Calculated properties

| formula | space group | system | functional | result |
|---|---|---|---|---|
| CaZrV2O8 | I-4m2 | niobium replacing zirconium, in the growth limit that most favours this defect | r2SCAN with HSE06 band edges | ΔEf(q = +1) with the Fermi energy at the VBM -1.98 eV; ΔEf(q = 0) with the Fermi energy at the VBM 1.26 eV; ΔEf(q = -1) with the Fermi energy at the VBM 5.24 eV |
| CaAuZn4 | Cmcm | - | DFT (r2SCAN) | EFG tensor eigenvalue Vzz for Au -12.7 ×10²¹ V/m²; ηQ(Au) 0.84 |
| SrAu2Zn2 | I4/mmm | 197Au Mössbauer resonance | DFT (r2SCAN) | Mössbauer quadrupole splitting of gold -1.41 mm/s; EFG tensor eigenvalue Vzz for Au -13.3 ×10²¹ V/m²; ηQ(Au) 0.00 |
| Na2CeBiS4 | P2/m | - | hybrid DFT (HSE06) | calculated smallest direct gap 2.76 eV |